First-principles data

- BiRuY4 in C2/c: r2SCAN shear modulus 16.2 GPa, Young's modulus 43.8 GPa, Poisson ratio 0.35, density 6.42 g/cm³, hydrostatic bulk modulus 47.0 GPa, universal anisotropy index 4.9
- D019 MgCd3 in P63/mmc: r2SCAN shear modulus 16.1 GPa, Young's modulus 44.0 GPa, Poisson ratio 0.36, density 7.14 g/cm³, hydrostatic bulk modulus 53.6 GPa, universal anisotropy index 0.37; vs measured: shear modulus = 11 GPa (Voigt average from measured stiffnesses), bulk modulus = 40.1 GPa (Voigt average from measured stiffnesses)
- Mn4Co2GeSi in P-4m2: r2SCAN shear modulus 81.5 GPa, Young's modulus 204 GPa, Poisson ratio 0.25, density 7.57 g/cm³, hydrostatic bulk modulus 136 GPa, universal anisotropy index 0.38
- Bi2RhBa in Cmcm: r2SCAN+rVV10 shear modulus 23.1 GPa, Young's modulus 61.5 GPa, Poisson ratio 0.33, density 9.25 g/cm³, hydrostatic bulk modulus 59.5 GPa, universal anisotropy index 0.05
- SrCF in C2/m: r2SCAN shear modulus 18.3 GPa, Young's modulus 49.6 GPa, Poisson ratio 0.36, density 3.71 g/cm³, hydrostatic bulk modulus 56.3 GPa, universal anisotropy index 7.3
- BaBe13 in Fm-3c: r2SCAN shear modulus 99.2 GPa, Young's modulus 217 GPa, Poisson ratio 0.09, density 2.82 g/cm³, hydrostatic bulk modulus 89.0 GPa, universal anisotropy index 0.00
- K2Cs2B10O17 in C2/c: r2SCAN shear modulus 19.8 GPa, Young's modulus 49.8 GPa, Poisson ratio 0.26, density 2.89 g/cm³, hydrostatic bulk modulus 27.0 GPa, universal anisotropy index 7.5
- MoV5Ge2 in P-4m2: r2SCAN shear modulus 94.3 GPa, Young's modulus 246 GPa, Poisson ratio 0.30, density 7.59 g/cm³, hydrostatic bulk modulus 208 GPa, universal anisotropy index 0.16